Crystal, Case, Functional, Breaking Ta–N bond length [Å], Breaking-bond Ta-N MBO, Breaking H–O bond length [Å], Breaking-bond H-O MBO, Distance between the Ta and O atoms of the bond being made [Å], Mayer bond order of the forming Ta-O bond
transition state of the gas-phase protolysis Ta(N(CH3)2)5 + CH3OH → Ta(N(CH3)2)4(CH3O) + HN(CH3)2, singlet path, ωB97X-D3(BJ), 2.23, 0.64, 1.11, 0.60, 2.29, 0.46